At the r2SCAN+rVV10 level, H6OF4 [P-1] (remark: without LO-TO splitting) shows a top optical phonon of 3293 cm-1.
At the r2SCAN level, InCuSeS [I212121] (remark: without LO-TO splitting) shows a top optical phonon of 300 cm-1.
At the r2SCAN+rVV10 level, K3P11 [Pbcn] (remark: without LO-TO splitting) shows a top optical phonon of 463 cm-1.
At the r2SCAN+rVV10 level, BiAgCaSr [F-43m] (remark: without LO-TO splitting) shows a top optical phonon of 147 cm-1.
At the r2SCAN level, Ga2Co3Sm [P6/mmm] (remark: without LO-TO splitting) shows a top optical phonon of 286 cm-1.
According to r2SCAN+U, WNbCa2O6 [P21/c] (remark: without LO-TO splitting) has a top optical phonon of 752 cm-1.
According to r2SCAN, Bi2Mn2Ca [P21/m] (remark: without LO-TO splitting) has a top optical phonon of 195 cm-1.
According to r2SCAN, Ca4SnS5 [I4/mmm] (remark: has imaginary modes; without LO-TO splitting) has a top optical phonon of 296 cm-1.